DFT results

When Li6YLuSb4 (space group C2/m, No. 12) is calculated with r2SCAN (remark: without LO-TO splitting), the ω_max(Γ) is 412 cm^-1.